Simulation summary

r2SCAN-L predicts that cubic NbRu$_2$Al [Fm$\bar{3}$m, No. 225] has a formation energy of -0.69 eV atom⁻¹.

r2SCAN gives rhombohedral CaGa$_2$Sb$_2$O$_7$ [R32, No. 155] a formation energy of -1.99 eV atom⁻¹.

rVV10 gives trigonal Ti$_2$S$_2$SeTe [P3m1, No. 156] a formation energy of -1.14 eV atom⁻¹.

LDA predicts that NaLiLaYTe4 [P2/m] has a formation energy of -1.34 eV atom⁻¹.